| Crystal | Space group | Method | Remark | Pugh's ductility index (B/G) | Longitudinal acoustic velocity [km/s] | Shear wave velocity [km/s] | Mean sound velocity vm [km/s] | θD [K] | Minimum lattice thermal conductivity [W/(m·K)] |
|---|---|---|---|---|---|---|---|---|---|
| CeO5Se | C2/c | r2SCAN | - | 1.38 | 3.69 | 2.24 | 2.48 | 285 | 0.68 |
| Al3Ir4Ta | P4/mmm | r2SCAN | metallic, and in good metals electrons carry most of the heat | 1.79 | 5.51 | 3.11 | 3.46 | 428 | 1.1 |